Compound	Space group	Case	Method	Result
orthorhombic Pd2SiGe	Pmc2_1	(010) slab, 6.2 Å thick	GGA-PBEsol	mean distance to the nearest neighbour 2.430 Å; distance between the film's outermost nuclei 4.918 Å; shortest distance between two atoms 2.366 Å
hcp yttrium	P6_3/mmc	(10-10) slab, 9.3 Å thick	GGA-PBEsol	mean distance to the nearest neighbour 3.413 Å; distance between the film's outermost nuclei 7.093 Å; shortest distance between two atoms 3.379 Å
BiSbSeTe2	R3m	sheet, 1 layer	PBE+D3(BJ)	mean distance to the nearest neighbour 3.009 Å; height between the outermost atoms 7.188 Å; lattice constant a 4.213 Å
monoclinic Sn2Pt2S7Se	Cm	sheet, 2 ML	r2SCAN+D3(BJ)	mean distance to the nearest neighbour 2.452 Å; height between the outermost atoms 8.833 Å; mean spacing of the layers 5.787 Å
trigonal CoPdNi	P3m1	(11-20) slab, 6.6 Å thick	GGA-PBE	mean distance to the nearest neighbour 2.429 Å; distance between the film's outermost nuclei 5.510 Å; shortest distance between two atoms 2.342 Å
tetragonal Ba2TiMnSb4	I-4m2	(100) slab, 4.4 Å thick	GGA-PBE	mean distance to the nearest neighbour 2.920 Å; distance between the film's outermost nuclei 5.697 Å; shortest distance between two atoms 2.620 Å
TiO2-II	Pbcn	(001) surface, 9.8 Å film	GGA-PBEsol	mean distance to the nearest neighbour 1.830 Å; distance between the film's outermost nuclei 8.915 Å; shortest distance between two atoms 1.810 Å
ZnAg3	P63/mmc	(0001) surface, 11.6 Å film	r²SCAN	mean distance to the nearest neighbour 2.834 Å; distance between the film's outermost nuclei 9.440 Å; shortest distance between two atoms 2.820 Å
CuSe2	Pa-3	(001) surface, 6.0 Å film	GGA-PBEsol	mean distance to the nearest neighbour 2.411 Å; distance between the film's outermost nuclei 4.430 Å; shortest distance between two atoms 2.399 Å
cubic cesium iodide	Fm-3m	(110) slab, 16.7 Å thick	GGA-PBE	mean distance to the nearest neighbour 3.844 Å; distance between the film's outermost nuclei 13.77 Å; shortest distance between two atoms 3.800 Å
Ag3Al	I4/mmm	(100) surface, 4.0 Å film	GGA-PBEsol	mean distance to the nearest neighbour 2.706 Å; distance between the film's outermost nuclei 2.330 Å; shortest distance between two atoms 2.668 Å
hexagonal gallium selenide	P-6m2	sheet, 4 ML	PBE+D3(BJ)	mean distance to the nearest neighbour 2.467 Å; height between the outermost atoms 28.62 Å; mean spacing of the layers 7.932 Å
monoclinic TiMoGeSi3	C2	(100) slab, 4.1 Å thick	GGA-PBEsol	mean distance to the nearest neighbour 2.521 Å; distance between the film's outermost nuclei 2.703 Å; shortest distance between two atoms 2.481 Å
K2Au3	Immm	(100) surface, 7.3 Å film	r²SCAN	mean distance to the nearest neighbour 2.964 Å; distance between the film's outermost nuclei 5.599 Å; shortest distance between two atoms 2.655 Å
B2 MgSc	Pm-3m	(110) slab, 7.6 Å thick	r²SCAN	mean distance to the nearest neighbour 3.064 Å; distance between the film's outermost nuclei 5.144 Å; shortest distance between two atoms 3.009 Å
trigonal Ta2Nb2CN3	P3m1	(11-20) slab, 7.5 Å thick	GGA-PBE	mean distance to the nearest neighbour 2.138 Å; distance between the film's outermost nuclei 5.824 Å; shortest distance between two atoms 2.023 Å
orthorhombic tridymite (silica)	C222_1	(110) slab, 13.1 Å thick	GGA-PBEsol	mean distance to the nearest neighbour 1.589 Å; distance between the film's outermost nuclei 11.54 Å; shortest distance between two atoms 1.533 Å
rock-salt YBi	Fm-3m	(110) surface, 8.8 Å film	GGA-PBEsol	mean distance to the nearest neighbour 3.072 Å; distance between the film's outermost nuclei 7.084 Å; shortest distance between two atoms 3.006 Å
AlB2-type yttrium diboride	-	(11-20) slab, 11.5 Å thick	r²SCAN	mean distance to the nearest neighbour 2.073 Å; distance between the film's outermost nuclei 10.19 Å; shortest distance between two atoms 1.633 Å
TiNbCN	P4/mmm	(110) surface, 6.6 Å film	GGA-PBE	mean distance to the nearest neighbour 2.119 Å; distance between the film's outermost nuclei 4.637 Å; shortest distance between two atoms 2.026 Å
orthorhombic GeSc2Se2Te2	Imm2	(100) slab, 11.2 Å thick	GGA-PBEsol	mean distance to the nearest neighbour 2.622 Å; distance between the film's outermost nuclei 9.566 Å; shortest distance between two atoms 2.525 Å
L12 MnNi3	Pm-3m	(111) slab, 8.1 Å thick	GGA-PBEsol	mean distance to the nearest neighbour 2.446 Å; distance between the film's outermost nuclei 6.198 Å; shortest distance between two atoms 2.440 Å
monoclinic WMo2S3Se3	Cm	sheet, 2 ML	r2SCAN+D3(BJ)	mean distance to the nearest neighbour 2.438 Å; height between the outermost atoms 9.816 Å; mean spacing of the layers 6.415 Å
orthorhombic copper germanium selenide	-	(100) slab, 4.0 Å thick	GGA-PBEsol	mean distance to the nearest neighbour 2.317 Å; distance between the film's outermost nuclei 2.568 Å; shortest distance between two atoms 2.309 Å
monoclinic CdZn3O4	Cm	(010) slab, 5.0 Å thick	GGA-PBEsol	mean distance to the nearest neighbour 1.930 Å; distance between the film's outermost nuclei 3.583 Å; shortest distance between two atoms 1.865 Å
WGe2	I4/mmm	(101) surface, 9.3 Å film	GGA-PBE	mean distance to the nearest neighbour 2.659 Å; distance between the film's outermost nuclei 8.243 Å; shortest distance between two atoms 2.633 Å
HfMoAs2	Imm2	(010) surface, 5.3 Å film	GGA-PBEsol	mean distance to the nearest neighbour 2.540 Å; distance between the film's outermost nuclei 3.722 Å; shortest distance between two atoms 2.474 Å
γ-Nb4N3	I4/mmm	(100) slab, 4.4 Å thick	GGA-PBEsol	mean distance to the nearest neighbour 2.135 Å; distance between the film's outermost nuclei 2.579 Å; shortest distance between two atoms 2.115 Å
rhombohedral Bi2SSeTe	R3m	sheet, 3 ML	PBE+D3(BJ)	mean distance to the nearest neighbour 2.944 Å; height between the outermost atoms 26.22 Å; mean spacing of the layers 9.640 Å
hexagonal InGa2P3	P6_3mc	(10-10) slab, 10.2 Å thick	r²SCAN	mean distance to the nearest neighbour 2.369 Å; distance between the film's outermost nuclei 8.856 Å; shortest distance between two atoms 2.244 Å
Sc2Ni2Sn	P4/mbm	(100) surface, 3.5 Å film	GGA-PBEsol	mean distance to the nearest neighbour 2.476 Å; distance between the film's outermost nuclei 2.212 Å; shortest distance between two atoms 2.453 Å
Hf3WO8	Cmmm	(100) surface, 6.8 Å film	GGA-PBE	mean distance to the nearest neighbour 1.967 Å; distance between the film's outermost nuclei 6.568 Å; shortest distance between two atoms 1.800 Å